{"compound": "MgFeIr2(110)", "space_group": "Fm-3m", "system": "6.4 Å film", "method": "MVS", "total magnetic moment per atom [μB/atom]": 1.05}
{"compound": "Mn3FeNi2", "space_group": "P4/mmm", "method": "GGA-PBEsol", "total magnetic moment per atom [μB/atom]": 1.95}
{"compound": "Pd2Ni(100)", "space_group": "C2/m", "system": "9.8 Å film", "method": "GGA-PBEsol", "total magnetic moment per atom [μB/atom]": 0.50}
{"compound": "Ti2MoMn3", "space_group": "P4/mmm", "method": "GGA-PBEsol", "total magnetic moment per atom [μB/atom]": 0.08}
{"compound": "HfZrRuCo(110)", "space_group": "F-43m", "system": "6.7 Å film", "method": "EV93", "total magnetic moment per atom [μB/atom]": 0.07}
{"compound": "CoNi3Cu2", "system": "(0001) film, about 12 Å thick, with Pd for the outermost Ni", "method": "GGA-PBEsol", "total magnetic moment per atom [μB/atom]": 0.46}
{"compound": "Fe2PdNi2", "space_group": "P4/mbm", "system": "(100) surface, 6.7 Å film", "method": "TASK", "total magnetic moment per atom [μB/atom]": 1.66}
{"compound": "CaMnIrGe2(100)", "space_group": "I-4m2", "system": "8.0 Å film", "method": "LDA", "total magnetic moment per atom [μB/atom]": 0.62}
{"compound": "CsCo3O6", "space_group": "C2/m", "method": "r2SCAN+rVV10", "total magnetic moment per atom [μB/atom]": 0.20}
{"compound": "Co2AgCu", "space_group": "I4/mmm", "system": "(100) surface, 5.3 Å film", "method": "HSE", "remark": "doubtful: the cells may be in different spin or electronic states, so their differences needn't come from the stated change", "total magnetic moment per atom [μB/atom]": 0.99}
{"compound": "LiMnCl3", "space_group": "R-3", "method": "r2SCANh", "total magnetic moment per atom [μB/atom]": 1.00}
{"compound": "Fe2Co3", "system": "(0001) film, about 8 Å thick ({111} on the underlying cubic axes), with Pd for the outermost Co", "method": "N12", "total magnetic moment per atom [μB/atom]": 1.80}